Calculations on a Ti_Ce center in fluorite CeO2 with r²SCAN yield a Q_Bader(Ti), q = +4 of 2.31 e, a Q_Bader(Ti), q = +3 of 2.31 e, a Q_Bader(Ti), q = +2 of 2.32 e and a Q_Bader(Ti), q = 0 of 2.31 e.
Calculations on a surface Al atom (bonded to 3 N and F; 1.8 Å below the adsorbate-free surface's top heavy atom) beside reacted AlCl3 (split into AlCl2 (on Al and F) and Cl (on Al)) on F/AlN(0001) at θ = 0.75 F per surface Al (adsorption density 1.00 nm⁻²) with PBEsol ΔSCF on r2SCAN+rVV10 geometries (remark: its lab check passed, but had no case like this; the slab has an unscreened polarization field; the slab's own field lowers the top's lines by roughly 0.55 eV against the substrate's; its calibration, in a metal, may not carry over; other products may be lower) yield an Al 2p3/2 core-level binding energy (CLBE, from the surface's pre-adsorption vacuum level, aligned to one measured peak) of 80.73 eV.
Calculations on the reaction H2O(g) → O(surface) + H2(g) on aluminum (100) surface, bare before adsorption, with 3.1 × 10¹⁴ O atoms/cm² adsorbed (surface area of 1.27 nm² per cell) with r2SCAN+rVV10 (remark: this method missed its lab check; a rebuilt layer, which a real surface needn't reach) yield a mean ΔE_rxn from zero up to this coverage of -2.18 eV.
With r2SCAN+rVV10, we obtain for Br/NiSi(010) (coverage 3.5 atoms nm⁻², clean starting surface, Pnma cell with b shortest) (surface area of 1.13 nm² per cell) (remark: a rebuilt layer, which a real surface needn't reach; the starting surface has a lower form) a mean net atomic charge (Bader) before modification, surface Si that gains 1 added Br neighbours of 0.30 e, a post-modification mean Bader charge of surface Si bound to 1 added Br of 0.79 e, a starting mean length of the surviving Si–Ni back bonds at surface Si to which 1 added Br will be bonded of 2.386 angstrom and a mean bond distance from surface Si carrying 1 added Br to its back-bonded Ni neighbours, intact bonds, after modification of 2.367 angstrom.
Calculations on the reaction [Ru(NH3)3(H2O)3]²⁺ + NH3 ⇌ [Ru(NH3)4(H2O)2]²⁺ + H2O in aqueous solution with r2SCAN-D4/SMD//B3LYP-D4 with 12 explicit outer waters (remark: the same calculation in ωB97M-V/SMD missed its lab check; the method's mean absolute error on like measurements is 1.9 log units) yield a log K for binding at 25 °C of 5.5.
Calculations on an O atom (bonded to 1 In and 2 Ga; 2.70 Å from the defect) at an O vacancy holding one H (charge -1; as H on metal; the missing O was bonded to 3 Ga; nearest metals Ga at 1.9 Å, Ga at 2.0 Å, Ga at 2.6 Å, Ga at 3.2 Å and Ga at 3.4 Å) in amorphous In-Ga mixed oxide with a molar In-to-Ga ratio of 1:5 with LAK on r2SCAN geometries (remark: such values missed their lab check; a learned potential made the glass; metals trap two of the electrons, and in HSE06 such forms are almost never as stable as charge +1) yield a ¹⁷O quadrupolar coupling constant C_Q of 4.65 MHz.
With r2SCAN-D4//ωB97X-D3(BJ), we obtain for the gas-phase dissociative ionization e⁻ + ZrCpF → ZrCp + F⁺ + 2 e⁻ (remark: not checked against measurements; a ground state's spin is unsure) an E_th (thermochemical, 0 K) of 24.39 eV.
With HSE06 (relaxed in HSE06), we obtain for an O vacancy binding two H atoms in amorphous In-Ga-Zn-O (In:Ga:Zn = 5:1:3) (site-averaged) (remark: a learned potential made the glass; not checked against measurements) a lowest saddle-point energy relative to the initial site for one H hop between metals, q = 0 of 0.84 eV.
With ωB97M-V/C-PCM//B3LYP-D4, we obtain for the aqueous cleavage of the Si-H bond of Si(GeH3)(SiH3)2-H (a cluster model of SiGe) by HF (3 further explicit waters, etchant at 1 mol/L, associative path) (remark: this method missed its lab check; in ωB97M-V/SMD it lies below a neighboring minimum, so is no barrier from that side) a Gibbs free energy of the first transition state (Si-F bond formation and 2 H transfers) relative to the separated reactants at 25 °C of 89.2 kJ mol⁻¹.
With ωB97X-D3(BJ), we obtain for the bimolecular gas-phase exchange SiH2Cl2 + AlI3 → SiH2ClI + AlClI2 a molar reaction entropy Δ_rS at T = 298 K and p = 1 bar of 18.6 J/(mol K) and a zero-point energy difference (products minus reactants) of -0.6 kJ mol⁻¹.
Calculations on C15 Ni2Lu (r2SCAN-relaxed structure) with LAK + Boltzmann transport with a constant mean free path (remark: not checked against measurements) yield a three-axis average of the transverse orbital MR at a field-mean free path product of 100 T nm of 1.4 %, a three-axis average of the transverse orbital MR at a field-mean free path product of 1000 T nm of 54 %, a longitudinal Lorentz-force magnetoresistance Δρ/ρ_0 (three-axis mean, B × mean free path = 100 T nm) of 0.78 % and a longitudinal Lorentz-force magnetoresistance Δρ/ρ_0 (three-axis mean, B × mean free path = 1000 T nm) of 20 %.
Calculations on an MFM capacitor at V = 0 (film: Pca21 Hf0.5Zr0.5O2 (001), both electrodes: Mo (110)) (8 cation planes thick, ordered alloy, bcc Mo strained to fit the film, abrupt single-domain model, polarization counted from cubic fluorite, with La in place of all the outermost cations and 1/2 O removed for each outermost cation at its top interface, at the bottom electrode) with PBEsol with a finer k-mesh on r2SCAN+rVV10 geometries (remark: the same calculation in r2SCAN+rVV10 missed its lab check; includes any change in the interface's bonding) yield a Δφ_Bn on switching P from pointing toward the electrode to pointing away from it of 0.14 eV.
With r²SCAN, we obtain for an O vacancy (charge +1; the missing O was bonded to 1 Ga and 3 Zn; nearest metals Zn at 2.1 Å, Zn at 2.2 Å, Zn at 2.5 Å, Ga at 2.5 Å and Ga at 3.1 Å) in amorphous In-Ga-Zn oxide (In:Ga:Zn = 1:3:6) (remark: not checked against measurements; a learned potential made the glass; this form is never the stable one in HSE06) an rms width of the whole ESR spectrum from In, Ga and H hyperfine coupling of 47.6 mT, a standard deviation σ of the entire In, Ga and H hyperfine pattern in ESR after removing the nucleus with the largest contribution of 26.5 mT and a fractional spin participation ratio in a supercell of approximately 150 atoms of 0.054.
With PBEsol on rescaled r2SCAN geometries, we obtain for an unsupported (110) film with a thickness of 0.68 nm, made of Ir [Fm-3m] (slab of 5 atomic layers, ordered Cl adlayer (9.5 atoms/nm²) on the top surface, 300 K, transport along [1-10]) (remark: not checked against measurements; functionals differ widely on its moments; the adsorbed atoms are so close that they probably repel and overlap) a ballistic conductance divided by width (G_b/W) of 14.6 G₀/nm, a G_ballistic/A of 1.66 ×10¹⁵ S/m², a bulk-normalized ballistic conductance per area of 0.814, a ratio of electrical conductivity to that of the bulk for a common constant relaxation time of 0.497 and a G_bal/G_bal,clean along the same crystal direction of 0.944.
Calculations on an inhibitor layer of butylamine (bound by BuNH2 + OH* → C4H10N* + H2O) on OH-terminated amorphous HfO2 (6.7 OH nm⁻²) (A = 1.19 nm² per cell) with HSE06-D3(BJ)//r2SCAN+rVV10 (remark: r2SCAN+rVV10 missed its lab check on layers' densities and losses; one patch of a glass that a learned potential made) yield an incremental reaction energy per molecule from 0 to 0.8 molecules per nm² of 0.18 eV, an incremental reaction energy per molecule from 0.8 to 1.7 molecules per nm² of 0.20 eV, an incremental reaction energy per molecule from 1.7 to 2.5 molecules per nm² of 0.23 eV and an incremental reaction energy per molecule from 2.5 to 3.3 molecules per nm² of 0.37 eV.
With r2SCAN+rVV10, we obtain for a top Al atom (originally bonded to 3 F and 3 O) carrying 1 py (py = pyridine) on fluorinated α-Al2O3 (0001) surface with an F coverage of 10.2 nm⁻² (rebuilt surface geometry, in-plane cell area 1.37 nm²) (remark: a state may be metastable; the starting site has a lower form; the surface has many rebuilt forms, and lower ones may exist) a Bader charge q of the aluminum atom of 2.60 e, a total Bader charge of the ligands of 0.08 e, a Δz(Al), outward positive of -0.03 angstrom, a d_min(Al–surface) of 1.78 angstrom and a CN of Al to the surface (remaining bonds, excluding ligands) of 5.